Simulation summary

Ga6Mn5 (C2/m) by PBEsol+DMFT at 600 K with a fixed double counting, paramagnetic => DMFT gap in the paramagnetic phase 0.0 eV, maximum DMFT instantaneous local moment √⟨m_z²⟩ 3.32 Bohr magnetons, DMFT persistent local moment 3.08 Bohr magnetons
AlInTe3 (Cc) by HSEsol => average volume per atom 33 Å3/atom
TlInS2 (thallium indium disulfide) (R-3m) by AFQMC on cohesion (with the RPA's size correction) => AFQMC cohesive energy 3.46 eV atom⁻¹, relative correlation contribution to the cohesive energy 48.3 %
VCdO3 (Pnma), start: r²SCAN by G0W0@r2SCAN => Eg (G0W0/r2SCAN) 2.10 eV, minimum spin-conserving direct band gap (r2SCAN+G0W0) 2.17 eV, CBM spin splitting (G0W0, r²SCAN starting point) 0.05 eV, VBM spin splitting from G0W0 with an r2SCAN starting point 2.45 eV
KTe3O6F (R-3) by diffusion Monte Carlo on cohesion (with LDA's fixed nodes) => cohesive energy E_coh from diffusion quantum Monte Carlo 3.57 eV atom⁻¹
AgZn2GaS4 (Pmn21), (110) surface by DFT (r2SCAN) => valence band maximum below the vacuum level 6.1 eV
Pd2MgCa2 (Immm) by DFT (r2SCAN) => magnetic moment per atom 0.0 Bohr magnetons per atom
Ba3Sn2O7 (I4/mmm) by DFT (r2SCAN) => Li storage capacity down to 1.5 V 0 mAh/g
MnTaOF5·4H2O (P21) by r2SCAN+U+rVV10 (remark: the magnetic order is undecided) => maximum atomic magnetic moment μ_max 4.20 Bohr magnetons, saturation magnetic polarisation Js 0.29 T, energetic preference for ferromagnetism over the lowest-lying alternative ordering -1 meV per magnetic atom
IrOs3Sc2 (P63/mmc) by DFT (r2SCAN) => average volume per atom 17 Å3/atom
Ho3LiGeS7 (P63) by DD-r2SCANH (remark: 4f levels left out) => calculated energy band gap 3.4 eV
chalcopyrite SnMgAs2 by AFQMC on the volume (with the RPA's size correction) => AFQMC bulk modulus 56.1 GPa, volume from auxiliary-field quantum Monte Carlo 27.36 Å3/atom, relative change in cell volume on going from DFT to auxiliary-field QMC -1.0 %
Nb5Te4(110) slab (I4/m) by DFT (r2SCAN) => workfunction 3.9 eV
Ge3Te4 (R-3m) by r2SCAN+rVV10 => formation energy per atom 0.0 eV atom⁻¹
Ga2GeSe (I-42d) by the RPA on a reaction (on r2SCAN's orbitals) => RPA energy released on O2 uptake 7.13 eV per molecule
Fe7Co2 (P-3m1) by DFT (r2SCAN) => magnetic moment per atom 2.5 Bohr magnetons per atom
CuCd2GaTe4 (I-4), (101) surface by DFT (r2SCAN) => surface energy σ 0.4 J/m²
HfTiO4 (hafnium titanate) (P21212), (012) face by DFT (r2SCAN) => surface energy σ 1.3 J/m²
MoTiAs2 (Pmc21) by DFT (r2SCAN) => theoretical density 7.30 g/cm³, decomposition energy ΔEd (compound minus competing phases) 25 meV per atom, cohesive energy of the solid 4.67 eV atom⁻¹, DOS at the Fermi level 0.36 per eV per atom
Ga2CuTi3(151) slab (Cmmm) by DFT (r2SCAN) => surface energy σ 1.8 J/m²
Hg2PI (Pmma) by G0W0 with spin-orbit coupling => calculated energy band gap 1.9 eV
Sn2HgMgP4(100) slab (I-4) by DFT (r2SCAN) => surface energy σ 0.7 J/m²
Mo2V3B6(101) slab (Cmmm) by DFT (r2SCAN) => workfunction 4.7 eV
In2AgTe3I (Cm) by hybrid DFT (HSE06) => calculated smallest direct band-gap energy Eg,dir 1.27 eV, calculated band gap including spin-orbit coupling 1.10 eV
MgRh6Ge3P (P-6m2) by DFT (r2SCAN) => theoretical density 9.14 g/cm³, decomposition energy ΔEd (compound minus competing phases) 29 meV per atom, cohesive energy of the solid 5.11 eV atom⁻¹, DOS at the Fermi level 0.38 per eV per atom
LiCaBi (Pnma) by hybrid DFT (HSE06) => formation energy per atom -0.9 eV atom⁻¹
YCoGa (Pnma) by DFT (r2SCAN) => theoretical density 6.62 g/cm³, decomposition energy ΔEd (compound minus competing phases) 52 meV per atom, cohesive energy of the solid 4.35 eV atom⁻¹, DOS at the Fermi level 0.59 per eV per atom
LiCuIn2Se4 (I-4) by DFT (r2SCAN) => magnetic moment per atom 0.0 Bohr magnetons per atom
V2OF5 (P1) by r2SCAN+U => calculated energy band gap 1.3 eV
Na2Te (sodium telluride) (Fm-3m) by r2SCAN+rVV10 => magnetic moment per atom 0.0 Bohr magnetons per atom
MnFe3Al (P21/c), (22-1) surface by DFT (r2SCAN) => workfunction 4.5 eV
Ba4FeNbO8 (Cmmm) by r2SCAN+U => magnetic moment per atom 0.0 Bohr magnetons per atom